{"compound": "Pt3Se2S6", "space_group": "P1, triclinic", "method": "PBEsol", "K0 [GPa]": 80}
{"compound": "calcium zinc oxide Ca2ZnO3", "space_group": "Cmc21, orthorhombic", "method": "PBEsol", "K0 [GPa]": 100}
{"compound": "cadmium mercury sulfide CdHg6S7", "space_group": "R3m, rhombohedral", "method": "PET-MAD-S 1.6 (machine-learned potential)", "K0 [GPa]": 55}
{"compound": "Sr-Y-Al-Ga compound SrYAl3Ga", "space_group": "R3m, rhombohedral", "method": "SevenNet-l3i5 (machine-learned potential)", "K0 [GPa]": 64}
{"compound": "Zr3Ge3Ta2C2", "space_group": "Fmmm, orthorhombic", "method": "PET-MAD-S 1.6 (machine-learned potential)", "K0 [GPa]": 133}
{"compound": "zinc zirconate", "space_group": "Pnma, orthorhombic", "method": "PBEsol", "K0 [GPa]": 184}
{"compound": "calcium tantalum oxide Ca4Ta2O9", "space_group": "P63/m, hexagonal", "method": "PBEsol", "K0 [GPa]": 107}
{"compound": "GeSi10C", "space_group": "P3m1, trigonal", "method": "LDA", "K0 [GPa]": 101}
{"compound": "ordered Cs0.25Rb0.25Li0.5Br0.25Cl0.75", "space_group": "Cm, monoclinic", "method": "PET-OMat-S (machine-learned potential)", "K0 [GPa]": 16}
{"compound": "V4C3O", "space_group": "Cmmm, orthorhombic", "method": "PBEsol", "K0 [GPa]": 300}
{"compound": "tungsten vanadium carbide W3VC4", "space_group": "P-6m2, hexagonal", "method": "PET-OMat-S (machine-learned potential)", "K0 [GPa]": 354}
{"compound": "Nb-Cu compound NbCu", "space_group": "P63/mmc, hexagonal", "method": "PBEsol", "K0 [GPa]": 167}
{"compound": "Ti2VSi3", "space_group": "Amm2", "method": "HSE06", "K0 [GPa]": 162}
{"compound": "RbBiSTe", "space_group": "R3m, rhombohedral", "method": "PET-OMAD-S (machine-learned potential)", "K0 [GPa]": 31}
{"compound": "Ta-Rh compound TaRh", "space_group": "P4/mmm, tetragonal", "method": "PBEsol", "K0 [GPa]": 261}
{"compound": "BaCaIrGa", "space_group": "R3m", "method": "PET-OMAD-S (machine-learned potential)", "K0 [GPa]": 44}